With rev-vdW-DF2, we obtain for orthorhombic sulfurous anhydride in Aea2 (1 GPa) a hole effective mass m_h* harmonically averaged over directions of 1.767 m0.
With rVV10, we obtain for triclinic C9H11NS3 in P1 a hole effective mass m_h* harmonically averaged over directions of 3.105 m0, a Hill-averaged shear modulus G_H of 3.53 GPa, a modulus of elasticity (Hill average) of 9.69 GPa and a Poisson's ratio from the Hill-averaged bulk and shear moduli of 0.370.
With DFT (PBEsol), we obtain for tetragonal perovskite strontium tin oxide (+3% biaxial (001) strain at constant perpendicular cell length) (remark: doubtful) a hole effective mass m_h* harmonically averaged over directions of 1.811 m0.
Calculations on orthorhombic Cs2Au2HfSe4 in C222 with DFT-LDA yield a hole effective mass m_h* harmonically averaged over directions of 0.650 m0.